Calculated properties

Within PBE0-D3(BJ)//ωB97X-D3(BJ), the gas-phase reaction C6H5NH2 + Si(OCH3)(OSiH3)3 → CH3OH + Si(OSiH3)3(NHC6H5) (second reactant: a molecular model of a methoxy group; surface modeled: silica) (remark: not checked against measurements) is found to have an activation enthalpy at 298 K (from separated reactants, singlet path) of 119.6 kJ/mol.

Within PBE0-D3(BJ)//ωB97X-D3(BJ), the gas-phase reaction Si(CH3)3(OCH3) + cyclo[NHSiH2NHSiH2] → Si(CH3)3(NHSiH2NHSiH2OCH3) (second reactant: a molecular model of a silazane ring of two Si; surface modeled: silicon nitride) (remark: not checked against measurements; a structure keeps a stray imaginary mode) is found to have an activation enthalpy at 298 K (from separated reactants, singlet path) of 40.3 kJ/mol.

Within ωB97M(2)//PBE0-D3(BJ), the gas-phase reaction AsH2(OMe) → AsH3 + HCHO (remark: not checked against measurements) is found to have an activation enthalpy at 298 K (one step) of 297.6 kJ/mol.

Within PBE0-D3(BJ), the gas-phase reaction Ru(acac)3 + NH3 → Ru(NH2)(acac)2 + Hacac (acac: acetylacetonato) (remark: not checked against measurements; the saddle lies below the separated products; a lower saddle may have been missed; the barrier from the reactants' complex may be much higher) is found to have an activation enthalpy at 298 K (one step, from separated reactants) of 102.5 kJ/mol and an activation entropy at 298 K and 1 bar (one step, from separated reactants) of -145 J/(mol K).